According to r²SCAN, HfZrSb (Pnma) has a density ρ of 9.72 g/cm3, an E_compound − E_competing phases of 3 meV atom⁻¹, a cohesive energy of 5.51 eV/atom and a total DOS at the Fermi energy of 0.75 per eV per atom.
At the r²SCAN level, SrYScTe4 (P2/m) shows a density ρ of 4.97 g/cm3, an E_compound − E_competing phases of 28 meV atom⁻¹ and a cohesive energy of 4.39 eV/atom.
At the r²SCAN level, LiSr2Si3 (Fddd) shows a density ρ of 3.07 g/cm3, an E_compound − E_competing phases of -17 meV atom⁻¹, a cohesive energy of 3.71 eV/atom and a total DOS at the Fermi energy of 0.08 per eV per atom.
According to optB86b-vdW, PbSe3 (P21/m) has a density ρ of 6.32 g/cm3 and an E_compound − E_competing phases of 96 meV atom⁻¹.